Crystal  Symmetry  System  Method  Remark  Result
NiAgIn4  P4/mmm  neutral In-on-Ni antisite, 24-atom cell, from the pure elements  SevenNet-0 (machine-learned potential)  doubtful: the cell, or its vacuum, may be too small for this result  ΔE<sub>f</sub> 1.0 eV
Ca<sub>2</sub>ZnNAs  No. 11  (100) slab, 19.0-Å-thick slab  PBEsol+D3  -  theoretical minimum direct band gap 0.783 eV
strontium tellurate  No. 15  (001) slab, 8.2-Å-thick slab  N12  -  theoretical minimum direct band gap 1.509 eV
Ti<sub>6</sub>VCrMn<sub>8</sub>  No. 139  -  r2SCAN  -  theoretical band-gap energy 0.0 eV
ordered Ba<sub>0.5</sub>Sr<sub>0.5</sub>Te  No. 160  (11-20) slab, 7.0-Å-thick slab  HISS  -  theoretical minimum direct band gap 2.643 eV
orthorhombic antiperovskite Sr<sub>3</sub>SiO  -  (001) slab, 7.0-Å-thick slab  HSE06  -  valence band maximum below the vacuum level 2.1 eV
BeCd<sub>4</sub>Te<sub>5</sub>  No. 44  -  SevenNet-l3i5 (machine-learned potential)  -  frequency of the lowest Γ-point optical mode (negative values denote imaginary frequencies) 26.95 cm^-1
ordered Ba<sub>1.5</sub>Sr<sub>1.5</sub>Mg  No. 71  (100) slab, 8.9-Å-thick slab  r2SCAN  -  average distance from each atom to its closest neighbor 3.797 Å; slab thickness d between the centres of the outermost atoms 6.504 Å; shortest interatomic contact 3.559 Å
Mn2Ta2O7  C2/m  (110) surface, 10.5 Å film  HSE12s  not the ground state  net spin moment 0.9 μB/atom
Hf<sub>3</sub>CSb  No. 63  (100) slab, 7.0-Å-thick slab  PBEsol  -  γ<sub>surf</sub> 2.3 J m-2
akimotoite (magnesium metasilicate)  -  ruthenium dopant on a silicon site, substitution level 1/14  PBEsol  -  total spin magnetic moment of the cell 2 μB; largest single-site spin moment (m<sub>max</sub>) 1.196 μB
K2ZrF6  C2/c  (110) surface, 11.3 Å film  TM  -  valence band maximum below the vacuum level 7.1 eV
Pt<sub>6</sub>NiZn<sub>2</sub>  No. 69  -  PET-OMat-S (machine-learned potential)  -  ΔE<sub>f</sub> -0.3 eV per atom
RbCl<sub>2</sub>F  No. 123  (110) slab, 16.8-Å-thick slab  HSE06  -  valence band maximum below the vacuum level 7.3 eV
NbCo<sub>3</sub>Ni<sub>3</sub>Al  No. 38  neutral missing cobalt atom (site 2 of 2), 32-atom simulation cell, with respect to the elemental phases  HSE06  doubtful: it includes the strain energy of another functional's geometry  ΔE<sub>f</sub> 1.1 eV
Sr<sub>2</sub>ZnNAs  No. 11  (100) slab, 13.0-Å-thick slab  TM  doubtful: it includes the strain energy of another functional's geometry  γ<sub>surf</sub> 0.7 J m-2